Crystal; Space group; Case; observed; Method; Remark; Result
ordered Mg₀.₅Cd₀.₅SnAs₂; I4̄; indium incorporated on the tin sublattice; -; the study of a defect (r2SCAN+rVV10, against HSE06's band edges); -; ΔEf of the defect at midgap under optimal growth conditions for its formation 0.54 eV
TaCa₆O₈; Fm3̄m; -; -; r²SCAN; the magnetic order is undecided; net spin moment 0.02 Bohr magnetons per atom
SnZnCu₂Te₃Se; Cm; -; -; r2SCAN+rVV10; -; "modulus of rigidity (G) 24 GPa; E 64 GPa"
ErAsSe(1 0 0) surface; Pnma; -; -; r²SCAN; -; γ_surf 0.40 J/m2
Lu₃GdO₆; Ibca; neutral missing gadolinium atom, under gadolinium-rich conditions; -; r²SCAN; -; defect formation enthalpy ΔHf 13.55 eV
SnZnP₄O₁₂; C2/c; -; -; HSE06; -; calculated band gap 5.26 eV
K2NiF4-type CoLa₂O₄; -; -; -; r²SCAN; -; "elongation of the equilibrium morphology 1.32; degree of flatness of the equilibrium particle shape 1; weighted surface energy γ̄ (Wulff shape) 0.96 J/m2; ΔEf (5 nm particle) -2.831 eV atom⁻¹; A({001})/A_total from the Wulff construction 0.3 %"
SnTiO₄; Pmn2₁; -; -; HSE06; -; calculated band gap 3.50 eV
Zn₄OS₃(3 3 1) surface; P4̄3m; -; -; r2SCAN+rVV10; may be polar; γ_surf 0.85 J/m2
magnesite (MgCO₃); R3̄c; -; density = 3.009 g/cm³ (calcite type, 298 K, X-ray density), cohesive energy = 2707.7 kJ/mol, or 5.6127 eV per atom (298 K); r2SCAN+rVV10; -; "ρ 3.05 g/cm^3; ΔE vs. competing phases -178 meV/atom; cohesive energy 5.87 eV atom⁻¹"
tetragonal spinel V₂MnO₄; I4₁/a; -; V2MnO4 (cubic spinel, Fd-3m): density = 4.76 g/cm³ (pycnometry); r2SCAN+U; -; "ρ 4.72 g/cm^3; ΔE vs. competing phases -60 meV/atom"
CuGe₁₂Si₁₆P₃; P1; -; -; HSE06; -; "hole Fermi surface complexity factor (HSE06) 2.9; HSE06 hole effective mass along the lightest direction 0.17 m₀; HSE06-calculated hole mass mh along the highest-mass direction 3.66 m₀; smallest HSE06-calculated vertical energy distance from the hole band to the next band near the VB edge 0.05 eV; assured Nv*K* for holes (HSE06) 2.9; assured hole density-of-states effective mass (HSE06) 0.75 m₀"
GaY₂Ge₂; Immm; -; -; r²SCAN; -; formation energy from the elements -0.80 eV atom⁻¹
příbramite (CuSbSe₂); Pnma; -; -; r2SCAN+rVV10; -; cell volume per atom 23.5 Å³/atom
Sc5As2Se2; Cmce; -; -; r²SCAN; -; "ρ 5.00 g/cm^3; ΔE vs. competing phases 132 meV/atom; cohesive energy 4.88 eV atom⁻¹; DOS at EF 0.59 per eV per atom"
Sr₂Si₅N₈; Pmn2₁; neutral missing nitrogen atom, under nitrogen-rich conditions; -; r²SCAN; -; defect formation enthalpy ΔHf 4.65 eV
Zn₂CdTe₃; Cc; -; -; G0W0 with spin-orbit coupling; -; calculated band gap 2.00 eV
K2SnTe3; Cmce; -; -; r2SCAN+rVV10; -; net spin moment 0.00 Bohr magnetons per atom
Cu3Au-type Pt₃Mn(1 1 1) surface; -; -; -; r²SCAN; -; WF 5.13 eV
Zn₇Cd₈NbSi₁₆P₃₂; C2; -; -; r²SCAN; -; "ρ 3.72 g/cm^3; cohesive energy 3.56 eV atom⁻¹"
Ir3Si2; P-3m1; -; Ir3Si2 (hexagonal, P63/mmc): density = 15.22 g/cm³; LDA; -; "ρ 15.24 g/cm^3; ΔE vs. competing phases -50 meV/atom; DOS at EF 0.20 per eV per atom"
VTi₂O₅; C2/c; -; -; r2SCAN+U+rVV10; -; net spin moment 0.00 Bohr magnetons per atom
Bi₁₆Au₁₂ScLa₁₁; P4̄; -; -; PBEsol; -; net spin moment 0.00 Bohr magnetons per atom
CuSbSe; Pnma; -; -; r2SCANh; -; net spin moment 0.00 Bohr magnetons per atom